When the neutral point defect N_i in Ag2Mg3Sr (P6/mmm, No. 191) (relative to the pure elements, supercell of 36 atoms) is calculated with DFT (LDA) (remark: doubtful: it includes the strain energy of another functional's geometry), the formation energy is -1.67 eV.
When AsBa4P (P4/mmm, No. 123) is calculated with DFT-r2SCAN, the volume is 39.0 Å³/atom.
We ran DFT-r2SCAN on AuGaMg2Se4 (I-42m, No. 121) and found that its calculated smallest direct gap is 1.340 eV.
When a (100) slab of GeLaRu (P4/nmm, No. 129) (film 8.6 angstroms in thickness) is calculated with HISS, the density of states within about 0.2 eV of the Fermi level is 0.271 states/eV per atom.
When a (100)-oriented film of BiBrMgS2 (around 13 Å in thickness, indices relative to the ordered structure's axes, outermost Bi exchanged for Sb) is calculated with DFT-PBEsol, the mean distance to the nearest neighbour is 2.527 Å, the height between the outermost atoms is 10.86 Å and the distance from a replaced site to the nearest atom of the rest of the film is 2.380 Å.
We ran r2SCAN+rVV10 on the (110) surface of ScNbO4 (C2/m) (11.1 Å film) and found that its surface energy is 0.92 J/m2.
We ran DFT-HSE06 on Ce2CuInPt (Pmc2_1, No. 26) and found that its calculated band gap is 0.00 eV.
When the neutral point defect Ca_i in α-B2CaH8 (Fddd, No. 70) (relative to the pure elements, supercell of 44 atoms) is calculated with DFT-PBEsol, the formation energy is 0.85 eV.
When the neutral point defect V_At in AgAt (F-43m, No. 216) (At-rich environment, 32 atoms per supercell) is calculated with DFT (LDA) (remark: doubtful: it includes the strain energy of another functional's geometry), the formation energy is 2.14 eV.
We ran optB88-vdW on Cd substituting for Pd (10-fold site) in Pd3S (Cmcm) (1 in 24) and found that its density of states within about 0.4 eV of the Fermi level is 0.544 states/eV per atom.
We ran MS-B86bl on the point defect Mn_Co in CsCl-type CoSi (substituted fraction x = 1/16) and found that its density of states within about 0.4 eV of the Fermi level is 0.326 states/eV per atom, its spin polarisation near the Fermi level is -14.85 %, its net spin moment of the cell is 13.6 μB and its largest spin moment on one atom is 0.956 μB.
When the neutral point defect V_Sn (next to 3 Ge and 1 Sn) in Ge3Si10Sn3 (Cm, No. 8) (relative to the pure elements, supercell of 32 atoms) is calculated with DFT-r2SCAN, the formation energy is 2.30 eV.
When a (100) slab of InNp2Pd2 (P4/mbm, No. 127) (film 7.5 angstroms in thickness) is calculated with DFT-PBEsol (remark: not the ground state), the spin polarisation near the Fermi level is 78.84 % and the largest spin moment on one atom is 3.781 μB.
We ran MACE-MPA-0 (machine-learned potential) on the point defect Ge_In in BaIn2Sb (P4mm, No. 99) (substituted fraction x = 1/16) and found that its substitution energy is 0.49 eV.
We ran DFT-HSE06 on the (100) surface of TiS (I41md) (11.2 Å film) (remark: doubtful: it includes the strain energy of another functional's geometry) and found that its surface energy is 2.02 J/m2.
When BaGeMg (P2_13, No. 198) is calculated with DD-RSH-CAM+SOC, the calculated widest gap near the Fermi level is 0.754 eV and the calculated gap between filled and empty levels is 0.754 eV.
We ran DFT-r2SCAN on Hf3NbV8 (Cm, No. 8) and found that its density of states within about 0.4 eV of the Fermi level is 1.759 states/eV per atom.
When the neutral point defect V_Pd (site 4 of 5) in AgPd14Sc (P4/mmm, No. 123) (relative to the pure elements, supercell of 32 atoms) is calculated with PET-OMAD-S (machine-learned potential), the formation energy is 1.32 eV.
We ran DFT-r2SCAN on a (11-20) slab of AsCaLaSe (R3m, No. 160) (film 6.4 angstroms in thickness) and found that its electron affinity is 3.02 eV.
When a neutral Pt vacancy (site 1 of 4) in Pt4Cu2Al9 (P3m1) (45-atom cell) is calculated with DFT-PBEsol, the density of states within about 0.4 eV of the Fermi level is 0.204 states/eV per atom.
We ran HISS on Ru6Ta2Ti3W (Immm, No. 71) and found that its volume is 14.7 Å³/atom.
We ran PET-OMat-S (machine-learned potential) on PdSiSr (P2_13, No. 198) and found that its formation energy is -0.72 eV/atom.
When the neutral point defect Mg_Sn in Ag3Mg4Sn (R-3m, No. 166) (32-atom supercell) is calculated with DFT-r2SCAN, the density of states within about 0.4 eV of the Fermi level is 0.267 states/eV per atom.
We ran DFT-r2SCAN on Ba4Br5P (Immm, No. 71) and found that its formation energy is -2.33 eV/atom.